Simulation summary

Within HSE06, the (111) AuCu3-type Tl<sub>3</sub>Y surface (8.1 Å film) (remark: doubtful: it includes the strain energy of another functional's geometry) is found to have a surface energy per unit area of 0.61 J/m^2.

Within HSE06, the (10-10) InLa<sub>3</sub>Mg<sub>3</sub>Pd<sub>2</sub> surface in P-62m (6.5 Å film) (remark: doubtful: it includes the strain energy of another functional's geometry) is found to have a surface energy per unit area of 0.97 J/m^2.

The (11-20) surface of Ir2CoPt in R3m (6.7 Å film) was studied in r2SCAN (remark: doubtful), where its surface energy per unit area equals 2.54 J/m^2.

Within r2SCAN, the (010) CuGeHf<sub>2</sub> surface in P2<sub>1</sub>/m (3.7 Å film) is found to have a surface energy per unit area of 2.09 J/m^2.

Within revTPSS, the (11-20) B8 MgTe surface (12.5 Å film) (remark: doubtful: it includes the strain energy of another functional's geometry) is found to have a surface energy per unit area of 0.52 J/m^2.

Within r2SCAN+D3(BJ)-ATM, the (100) orthorhombic AgAlO<sub>2</sub> surface (13.4 Å film) is found to have a surface energy per unit area of 1.43 J/m^2.

Within r2SCAN, the (010) BaClN<sub>3</sub> surface in P2<sub>1</sub>/m (8.9 Å film) is found to have a surface energy per unit area of 0.36 J/m^2.

the (100) BaCoCuF<sub>6</sub> surface in C2 (5.6 Å film) was studied in PET-OMat-S (machine-learned potential), where its surface energy per unit area equals 0.29 J/m^2.

The (001) surface of Y2CoAl4Ge2 in I4/mmm (9.7 Å film) was studied in PBEsol, where its surface energy per unit area equals 1.10 J/m^2.

Within PBEsol, the (100) surface of MgPb2SSe2 in Imm2 (10.2 Å film) is found to have a surface energy per unit area of 0.63 J/m^2.

the (10-10) Ba<sub>2</sub>S<sub>3</sub>Y surface in P-3m1 (14.4 Å film) was studied in r2SCAN+rVV10, where its surface energy per unit area equals 0.90 J/m^2.

Within PBEsol, the (010) CoRu<sub>2</sub>Sc<sub>3</sub> surface in Cmmm (19.9 Å film) is found to have a surface energy per unit area of 2.15 J/m^2.